According to LAK on r2SCAN geometries, an O atom (bonded to 3 In and 1 Zn; to 3 In without the defect; 2.77 Å from the defect) at interstitial H (charge -1; as H on metal; nearest metals Zn at 1.8 Å, In at 1.9 Å, Zn at 2.4 Å, In at 3.3 Å and Zn at 3.4 Å) in amorphous In-Ga-Zn oxide (In:Ga:Zn = 2:1:2) (remark: such values missed their lab check; a learned potential made the glass; usually not the lowest form at this charge) has a nuclear quadrupole coupling constant C_Q of ¹⁷O of -1.53 MHz.
According to RPBE, the FCC Cu(111)/HCP Ru(0001) heterointerface containing oxygen at an areal density of 2.7 atoms/nm² (lower crystal first, 13:12 ratio of surface cells, max. strain 1.4%, 16° between close-packed directions of adjacent crystals) (remark: the same calculation in r2SCAN missed its lab check; an idealized interface; a lower structure may exist) has a work of separation along the weakest cleavage plane of 1.69 J m-2.